Calculated properties

Task: estimate the r2SCAN+rVV10 result for the band of the symmetric N-C stretch of CH3 bonded to N (2 modes per cell) at the reacting site before the step O-Hf(C5H5)(NMe2)2* → O-HfH(C5H5)(NMe2)* + MeN=CH2 (earlier: HfCp(NMe2)3 binds at O-H and loses NMe2 as HNMe2) on alpha-cristobalite SiO<sub>2</sub> (101) surface carrying 4.9 × 10¹⁴ single silanols/cm² (1.6 nm² surface cell) (remark: such values missed their lab check in r2SCAN+rVV10).
Answer: minimum harmonic wavenumber among the band's modes 937 cm⁻¹, harmonic wavenumber of the highest mode in the band 963 cm⁻¹, harmonic frequency (E ⊥ surface) 938 cm⁻¹ and harmonic frequency ω as probed by a surface-parallel IR field 948 cm⁻¹